Computed values

DFT-r2SCAN run on 2H-WSe2, nitrogen–niobium complex (N_Se–Nb_W), 2H structure, lattice parameters fixed at measured values, net charge 0 finished: q_Bader(W) averaged over 2 atoms 2.4 Å from the defect center = 1.31 e, Bader charge of one Se atom 2.5 Å from the defect center = -0.57 e, q_Bader(Se) averaged over 2 atoms 2.8 Å from the defect center = -0.61 e, q_Bader(Se) averaged over 2 atoms 3.3 Å from the defect center = -0.61 e, q_Bader(W) averaged over 2 atoms 3.5 Å from the defect center = 1.09 e, q_Bader(Se) averaged over 2 atoms 3.5 Å from the defect center = -0.56 e
DFT-r2SCAN run on TiAl3 [No. 139], vacancy-assisted tungsten migration, initial configuration W on Al site plus V(Al), ground-state pair has W shifted to the Ti site finished: Bader charge on W at the saddle point = -2.26 e, W magnetic moment at the saddle point = 0 μ_B, relaxation volume at the saddle point = -1.8 Å³, shortest W–Al separation in the transition-state geometry = 2.69 angstrom, shortest W–Ti separation in the transition-state geometry = 2.75 angstrom
r2SCAN on r2SCAN+rVV10 geometries run on bare W(110) surface, surface W atom (bonded to 10 W, and to C of the adsorbate; level with the adsorbate-free surface's top heavy atom; one of 3 alike) beside the adsorbed product of the step Ru(dmbd)(CO)3 → Ru(dmbd)(CO)2* + CO* (dmbd = 2,3-dimethylbutadiene), adsorbed at a surface density of 0.88 × 10¹⁴ per cm² (remark: the product may have lower forms) finished: Bader charge on W in the ground state = 0.36 e, atoms-in-molecules (AIM) charge on W with the core vacancy present and its charge counted = -0.25 e, initial-state W 4f7/2 CLS range over like atoms (max − min) = 0.19 eV
DFT-r2SCAN run on W_i in amorphous Zr2Al2O7, total charge +5, sample mean over the set of cells (remark: a learned potential made the glass; a saddle is unconfirmed) finished: W Bader charge, transition-state configuration of migration = 2.74 e, total spin magnetic moment at the top of the migration barrier = 1 μ_B, first-neighbor distance of W at the saddle point for migration = 1.81 angstrom, E_strain of the glass (transition state of migration) = 19.35 eV
DFT-r2SCAN run on TiSi [No. 62], single additional W atom, in a Si site, the original Si pushed off it finished: QTAIM atomic charge q(W) = -0.49 e, W magnetic moment = 0 μ_B, Ω_rel = 25.6 Å³, d_min(W-Si) = 2.36 angstrom, d_min(W-Ti) = 2.52 angstrom
DFT-r2SCAN run on Au [No. 225], vacancy-assisted tungsten migration, occupying the Au lattice site, associated with a missing Au atom finished: Bader charge on W at the saddle point = 1.12 e, W magnetic moment at the saddle point = 2.34 μ_B, relaxation volume at the saddle point = -2.9 Å³, shortest W–Au separation in the transition-state geometry = 2.68 angstrom
DFT-r2SCAN run on W_i in amorphous SiO2, q = +2, ensemble mean over amorphous models, lowest-energy site in each (remark: a learned potential made the glass) finished: Bader effective charge of W, positive for electron loss = 1.57 e, net spin moment = 3.5 μ_B